PET-OMat-S (machine-learned potential) predicts that the W-Mo-Ni-Al compound WMoNiAl [F-43m] has a lowest ω<sub>opt</sub>(Γ) (< 0 if imaginary) of 145.7 cm⁻¹.
rSCAN predicts that the Cu-Al compound Cu<sub>3</sub>Al<sub>5</sub> [P-6m2] (using the Ag<sub>3</sub>Al<sub>5</sub> cell parameters) has a calculated energy gap of 0.00 eV.